DFT results

crystal; symmetry; case; functional; remark; result
diamond cubic Si; Fd-3m; B on Si's site next to Se on Si's site, charge 0, spin 1/2, about Cs symmetry, nucleus: B with 3 Si at 2.07 Å and 1 Se at 2.38 Å, part of the defect, 4.1 Å from the atom with the most spin; PBEsol on HSE06 geometries; probably depends on the cell's size; "isotropic component of the boron-11 hyperfine interaction 6.67 MHz; dipolar hyperfine coupling T of ¹¹B (A∥ = a_iso + 2T) 4.02 MHz; ¹¹B quadrupolar coupling constant CQ 2.62 MHz; integrated spin magnetization in the atom's Voronoi volume 0.075 electrons"
h-BN; #194; H at an interstitial site paired with C substituting for N (H_i–C_N), at the measured lattice, charge -1, spin 1/2, about C3v symmetry, nucleus: B with 2 N at 1.45 Å and 1 C at 1.51 Å, 2.16 Å from the atom with the most spin, mean of 3 alike; DFT-HSE06; "this charge is never the stable one; in a test radical the isotropic part was over 25% off the all-electron value"; "isotropic component of the boron-11 hyperfine interaction 5.01 MHz; dipolar hyperfine coupling T of ¹¹B (A∥ = a_iso + 2T) 5.11 MHz"